Computed values

1. reaction Si(CH3)2(N(CH3)2)* → Si(CH3)(N(CH3)2)* + CH3* on Mo(110): rev-vdW-DF2 d(Si–C) at the transition state for the bond being cleaved 2.31 Å, transition-state imaginary-mode wavenumber with immobile slab atoms, sign dropped 246 1/cm, Q_ads^TS (Bader, net) -0.47 e, ZPE correction to Ea,fwd -0.05 eV
2. Cp–SiH bond cleavage in adsorbed cyclo[CH(SiH)CHCHCHCH] on Si-terminated tetragonal MoSi₂(112) (both fragments adsorbed): rev-vdW-DF2 (remark: the saddle has no imaginary mode on a rigid slab) d(Si–C) at the transition state for the bond being cleaved 2.24 Å, Q_ads^TS (Bader, net) -0.42 e, ZPE correction to Ea,fwd -0.04 eV
3. reaction cyclo[CH(SiH)CHCHCHCH]* → (Cp)* + SiH* on Co/Si-terminated CoSi(100): rev-vdW-DF2 d(Si–C) at the transition state for the bond being cleaved 2.43 Å, transition-state imaginary-mode wavenumber with immobile slab atoms, sign dropped 219 1/cm, Q_ads^TS (Bader, net) -0.25 e, ZPE correction to Ea,fwd -0.04 eV
4. dissociation of adsorbed cyclo[CH(SiCl₃)CHCHCHCH] into adsorbed Cp and adsorbed SiCl₃ on Ru/Si-terminated CsCl-type RuSi(110): rev-vdW-DF2 d(Si–C) at the transition state for the bond being cleaved 2.53 Å, transition-state imaginary-mode wavenumber with immobile slab atoms, sign dropped 130 1/cm, Q_ads^TS (Bader, net) -0.66 e, ZPE correction to Ea,fwd -0.08 eV